At the r2SCAN molecular dynamics level, the recoil ejection of H from the surface of (110) face of germanium with one hydrogen atom bonded to each outermost atom (momentum imparted along the outward normal to the topmost atom, H, held to the surface by 1 H-Ge bond, 1.36 nm² surface cell at 0 K) (remark: not checked against measurements) shows an estimated outward kinetic energy of the ejected H atom after a recoil of 3.397 eV of 0.11 eV and an estimated outward kinetic energy of the ejected H atom after a recoil of 4.706 eV of 1.47 eV.